DFT results

At the r²SCAN with HSE06 band edges level, a nitrogen monovacancy in Ca₄PdN₂ (space group Cmcm) (remark: further charges may be stable) shows a number of unpaired electrons (q = +2) of 1 and a number of unpaired electrons (q = +1) of 0.00.